We ran r2SCAN+rVV10 on a freestanding ZrO2 membrane with (111) faces and 5 cation layers, derived from the monoclinic P21/c polymorph (substitutional NH on O sites, 2 per side per 49 Å² cell) (remark: the same calculation in HSE06 missed its lab check; sensitive to the arrangement of H; the k-mesh can miss a band edge) and found that its E_vac − E_VBM(bulk) averaged over both surfaces is 6.29 eV.

We ran r2SCAN+rVV10 on a freestanding (110)-oriented tetragonal Hf0.5Zr0.5O2 (P42/nmc) thin film with a thickness of 6 cation layers (indices based on a 3.6 × 3.6 × 5.2 Å unit cell, layered Hf/Zr ordering, 2 adsorbed H2O per face, 26 Å² surface cell) (remark: not checked against measurements; it may have no barrier to the lower form; sensitive to the arrangement of H; only metastable; the k-mesh can miss a band edge) and found that its ionization energy averaged over both surfaces is 5.94 eV, its E_ea averaged over the two sides is 1.08 eV and its theoretical band gap E_g (counting any surface states) is 4.85 eV.